Calculated properties

Crystal; Space group; Method; Remark; Energy relative to the composition-weighted average of La₂AsSb and La₂PSb in their R-3m forms [meV/atom]
La6As2PSb3; C2/m; DFT (LDA); doubtful: it includes the strain energy of another functional's geometry; 1.027